| Compound | Space group | Method | Debye temperature from elastic constants [K] |
|---|---|---|---|
| HfZrCSi | Pmn21 | PBEsol | 315.1 |
| rhombohedral MgScSe2 | R-3m, rhombohedral | HSE06 | 376.2 |